Simulation summary

[DFT (r2SCAN)] Co7Al3 [P4/mmm]: density = 7.28 g/cm³, energy above competing phases = 30 meV/atom, cohesive energy = 4.68 eV/atom, states at Fermi level = 0.69 per eV per atom
[DFT (r2SCAN)] ordered CuBSe0.5S1.5 [C2]: volume = 15 Å³ per atom
[DFT (r2SCAN)] double perovskite LiLa2RuO6, (10-2) face: surface energy = 1.1 J/m²
[DFT (r2SCAN)] A15 Nb3Ir, (100) face: surface energy = 2.8 J/m²
[hybrid DFT (HSE06)] CuGeAsSe [Pmn21]: volume = 22 Å³ per atom
[r²SCAN+U] Bi2Fe2Al2O9 [Pbam] (remark: without scattering by spins): lattice thermal conductivity along a at 300 K by the Boltzmann equation in r2SCAN+U = 4.92 W/(m K), lattice thermal conductivity along b at 300 K by the Boltzmann equation in r2SCAN+U = 5.91 W/(m K), lattice thermal conductivity along c at 300 K by the Boltzmann equation in r2SCAN+U = 6.77 W/(m K), lattice thermal conductivity in its best direction at 300 K by the Boltzmann equation in r2SCAN+U = 6.77 W/(m K), mean lattice thermal conductivity with one isotope of each element at 300 K by the Boltzmann equation in r2SCAN+U = 5.89 W/(m K)
[DFT (r2SCAN)] Sr10MnRu4O20 [I4/mmm]: volume = 14 Å³ per atom
[Boltzmann equation in r²SCAN] SrGe2 (strontium digermanide) [Pnma]: share of the lattice thermal conductivity that is tunnelling between modes at 300 K by the Boltzmann equation in r2SCAN = 12.00 %, ratio of the best direction's lattice thermal conductivity to the worst's at 300 K by the Boltzmann equation in r2SCAN = 1.25, lattice thermal conductivity in r2SCAN at 300 K in the worst direction = 0.99 W/(m K), mean width of the phonons, as a share of their frequency, at 300 K by the Boltzmann equation in r2SCAN = 2.30 %, mean lattice thermal conductivity at 300 K by the Boltzmann equation in r2SCAN = 1.12 W/(m K)
[DFT (r2SCAN)] Ba5Sb3 [P63/mcm], without spin polarization: density = 5.01 g/cm³, cohesive energy = 3.46 eV/atom, states at Fermi level = 0.435 per eV per atom [experimental value: Ba5Sb3 (Mn5Si3 type, P63/mcm): density = 5.25 g/cm³ (X-ray diffraction)]
[DFT (r2SCAN)] Fe5Ga3 [Cmmm], (110) face: surface energy = 1.6 J/m²
[DFT (r2SCAN)] NiCuAl [P4mm], (111) surface, no spin: surface energy = 1.9 J/m²
[G0W0 with spin-orbit coupling] BeGeAsP [Cc]: computed band gap = 1.5 eV